Calculated properties

We ran RPBE on one Al adatom on strained Ni(111) (ε_xx = ε_yy = +1.5%) and found that its d_TS(ad–Ni), shortest, lowest-barrier hop is 2.30 angstrom, its vertical distance above the clean surface's outermost atom at the saddle of the minimum-barrier hop is 1.81 angstrom, its Bader charge at the saddle point of the lowest-barrier hop is 0.91 e and its adatom spin moment magnitude (Hirshfeld) at the lowest-barrier hopping saddle point is 0.08 μ_B.